Q: What does r2SCAN+rVV10 give for CH4 on unpassivated, bare Ru(0001) (molecular adsorption, coverage 0.99 nm⁻²)?
A: The min. d(H–Ru), adsorbate H to surface Ru is 2.31 Å and the largest-magnitude change in C-H bond length on adsorption (signed) is 0.016 Å.